Simulation summary

When SnCa2GeO6 (I4/m) is calculated with HSE06, the calculated minimum direct band gap is 3.908 eV and the median optical transition energy E_med is 11.23 eV.

When BiSc2LiO6 (R3) (-0.75% (0001) biaxial strain) is calculated with HISS, the calculated minimum direct band gap is 4.839 eV and the mh* (harmonic average over directions) is 1.846 mₑ.

When CuLuO2 (R-3m) is calculated with DSH, the calculated minimum direct band gap is 5.091 eV.

We ran CAM-B3LYP on ordered GaP0.5Sb0.5 (Pmc2_1) (lattice fixed to that of Al2PSb) and found that its calculated minimum direct band gap is 3.292 eV.

We ran AK13 on α-zinc pyrovanadate (C2/c) (pressurized to 3 GPa) and found that its calculated minimum direct band gap is 2.616 eV.

When HgHO (C2/m) is calculated with HSE06+D3(BJ), the calculated minimum direct band gap is 0.752 eV.

When ZnPb3S2Se2 (P3m1) is calculated with HSE06@PBE, the calculated minimum direct band gap is 2.220 eV.

When Al2PSb (I-42d) (-2.4% uniaxial strain along [100]) is calculated with M06-2X, the calculated minimum direct band gap is 3.754 eV.

When zinc iodide (R-3m) is calculated with optB88-vdW, the calculated minimum direct band gap is 2.060 eV. As measured, ZnI2 (I41/acd) has a band gap of 4.75 eV.

We ran GW (G0W0@r2SCAN) on Ta2SrPb3Se9 (P-3m1) and found that its calculated minimum direct band gap is 0.766 eV.

When C2Cl6Br5SeTa (Cmc2_1) is calculated with DSH (remark: doubtful: the k-mesh, or the interpolation on it, may be too coarse), the calculated minimum direct band gap is 4.843 eV.

When C7H6N4Te3 (P-1) is calculated with HSE12s, the calculated minimum direct band gap is 1.865 eV.

When C5FeO5 (C2/c) is calculated with HSE06+D3, the calculated minimum direct band gap is 4.938 eV.

When SnHgNa2S2Te2 (Fmm2) (ε_[001] = +1.5%, uniaxial) is calculated with HSE06, the calculated minimum direct band gap is 0.954 eV.

We ran DSH on scandium iodide (Cmcm) and found that its calculated minimum direct band gap is 3.614 eV.

We ran r2SCAN on BaCF (C2/m) (+1.5% shear strain between [100] and [010]) and found that its calculated minimum direct band gap is 3.714 eV.

We ran HSE06@PBE on SnGe3Se3Te (Pm) and found that its calculated minimum direct band gap is 1.038 eV.

We ran HSE06 on K4Au2PBi (Amm2) (ε_[100] = -2%, uniaxial) and found that its calculated minimum direct band gap is 1.587 eV, its mh* (harmonic average over directions) is 1.150 mₑ, its total energy per atom referenced to zero strain is 0.461 meV/atom and its applied uniaxial stress (σ > 0 for tension) is -0.201 GPa.

When La2TaNbO8 (P2) (+0.75% shear strain between [100] and [010]) is calculated with r2SCAN, the calculated minimum direct band gap is 4.162 eV.

We ran HSE12 on rhombohedral aluminum carbide and found that its calculated minimum direct band gap is 3.214 eV.

We ran PBEsol on copper(I) phosphide (Pm-3m) and found that its calculated minimum direct band gap is 0.385 eV.

We ran DSH on Al2Cd2SiGeO8F2 (C2) and found that its calculated minimum direct band gap is 6.255 eV.

We ran HSE12 on Al4SrBaSe4Te4 (C222) and found that its calculated minimum direct band gap is 3.649 eV and its median optical transition energy E_med is 6.410 eV.

When Cd6S2SeTe3 (P3m1) (-2.4% biaxial strain in the (10-10) plane) is calculated with HSEsol, the calculated minimum direct band gap is 0.691 eV.

When TiZrSrBaO6 (F-43m) (ε_[001] = +4.5%, uniaxial) is calculated with HSE06, the calculated minimum direct band gap is 3.718 eV.

We ran r2SCAN0 on Ga3In3PAs5 (R3) (ε_[0001] = +0.5%, uniaxial) and found that its calculated minimum direct band gap is 1.387 eV.

We ran LDA on Sc2H2FBr3 (P3m1) (shear strain of +4.5% between the [11-20] and [0001] directions) and found that its calculated minimum direct band gap is 2.933 eV.

When C17H22B10 (P-1) (pressurized to 1.5 GPa) is calculated with r2SCAN+D3(BJ), the calculated minimum direct band gap is 2.115 eV.

We ran r2SCAN on BaZrF6 (Fm-3m) (-1.5% biaxial strain in the (110) plane) and found that its calculated minimum direct band gap is 7.749 eV.

When Ti2F3Br3 (Amm2) is calculated with HSE06+D3(BJ), the calculated minimum direct band gap is 1.379 eV.

When NbTaSc2O8 (Pnc2) is calculated with HSE06, the calculated minimum direct band gap is 4.620 eV.

We ran B3LYP on Zn4O3S (I-42m) and found that its calculated minimum direct band gap is 2.654 eV.